First-principles data

## IrCl(CO)<sub>3</sub>* scission to Ir(CO)<sub>3</sub>* + Cl* on Si-terminated IrSi (011) (axis convention b < a < c) precovered by 19.1 Ir nm⁻², 1.57 nm² cell
optB88-vdW//rev-vdW-DF2 results
remark: the same calculation in rev-vdW-DF2 missed its lab check on clean surfaces' barriers; an adsorbed state may be short-lived; it may split as it lands
forward activation barrier from the adsorbed reactant: 0.19 eV

## reaction Ru(EtCp)(dmpd)* → Ru(EtCp)* + dmpd* on Ru(0001) precovered with 3.8 NH per nm², 1.59 nm² cell, dmpd: 2,4-dimethylpentadienyl
rev-vdW-DF2 results
remark: this method missed its lab check on clean surfaces' barriers; the barrier may be too high, as the path starts above the reactants' lowest state; the path may rise further; only an estimate, as no saddle converged
forward activation barrier from the adsorbed reactant: 1.54 eV
apparent activation energy relative to the gas-phase reactant: 0.63 eV

## Al(CH<sub>3</sub>)<sub>3</sub>* → Al(CH<sub>3</sub>)<sub>2</sub>* + CH<sub>3</sub>* step on a mixed Al/Sc-terminated Al<sub>3</sub>Sc(111) slab carrying 2.5 co-adsorbed acac per nm², 2.03 nm² cell, acac: acetylacetonate
r²SCAN+rVV10//rev-vdW-DF2 results
remark: the same calculation in rev-vdW-DF2 missed its lab check on clean surfaces' barriers; the layer rearranges into a higher form than its reference, and a lower one may exist
forward activation barrier from the adsorbed reactant: 0.59 eV
E<sub>a</sub> of the reverse step, with the products adsorbed apart as the reference: 1.10 eV
apparent activation energy relative to the gas-phase reactant: -0.31 eV

## elementary step CH<sub>3</sub>CH<sub>2</sub>CH<sub>3</sub>* + * → CH<sub>3</sub>CHCH<sub>3</sub>* + H* on W(110)
r²SCAN+rVV10//rev-vdW-DF2 results
remark: the same calculation in rev-vdW-DF2 missed its lab check
forward activation barrier from the adsorbed reactant: 0.59 eV
apparent activation energy relative to the gas-phase reactant: 0.12 eV